Computed values

HISS+SOC run on LaIrAl2 [R3m], (11-20) surface, 6.5 Å film finished: vacuum work function = 3.80 eV
LDA run on ScNiAl4 [P21/m], (110) surface, 11.4 Å film (remark: doubtful: it includes the strain energy of another functional's geometry) finished: surface energy σ = 1.80 J m-2
HSE run on intermetallic YRhZn [P31m, No. 157], neutral Rh_Y, 27-atom cell, chemical potentials of the pure elements (remark: doubtful: it includes the strain energy of another functional's geometry) finished: formation energy E_f = 2.35 eV
r2SCAN+D3(BJ) run on ordered Hf₀.₅Ti₀.₅PtSe₃Te [P1, No. 1] finished: volume = 24.3 Å^3/atom
r²SCAN run on intermetallic LaHfAu₂Ga₂ [Amm2, No. 38] finished: near-Fermi-level density of states (DOS, window half-width ≈ 0.4 eV) = 0.589 states/eV per atom
HSE run on rubidium potassium niobium oxide Rb₂KNbO₄ [I4̄2m, No. 121], neutral Oᵢ, 32-atom cell, chemical potentials of the pure elements (remark: doubtful: it includes the strain energy of another functional's geometry) finished: formation energy E_f = 0.36 eV
GGA-PBEsol run on intermetallic Pd₁₈Tl₂In₂₅ [Cm, No. 8], middle impurity pair (remark: doubtful: the reference from which the result counts may be unsound) finished: energy change ΔE on forming the pair from isolated defects = 0.109 eV
SevenNet-l3i5 (machine-learned potential) run on barium strontium chromium oxide BaSrCrO₄ [P2₁/m, No. 11] finished: volume = 17.7 Å^3/atom